hcp Ru (11-21)[1-100] symmetrical tilt grain boundary containing Ta, substitutional at Ru site, 4.77 solute atoms/nm² / PBEsol + Landauer transport (remark: the same calculation in r2SCAN missed its lab check on pure metals' clean boundaries; may not be converged) / solute-induced increase in specific grain boundary resistance 0.207 fΩ m² / specific resistance (resistance × area) 0.605 fΩ m² / electron reflection coefficient R (mean) 48.6 % / conductance per area from the Landauer formula 0.8041 ×10¹⁵ S/m²